Calculated properties

Compound  Space group  System  Method  Surface energy σ [J/m²]
potassium gadolinium double molybdate (021)  Pbcn  -  DFT (r2SCAN)  0.44
columbite-type cadmium metavanadate (310)  -  -  r2SCAN+rVV10  0.88
YMgZn (30-31)  P-62m  -  DFT (r2SCAN)  1.25
BaNd2S4 (302)  Pnma  -  r2SCAN+rVV10  0.83
Sc6AsSe5 (131)  C2/m  -  DFT (r2SCAN)  0.55
Zr4Zn2O (331)  Fd-3m  -  DFT (r2SCAN)  1.90
CoNi6Al (113)  P4/mmm  -  DFT (r2SCAN)  2.37
Ba2ZnP2  Ibam  (110) surface  r2SCAN+rVV10  0.64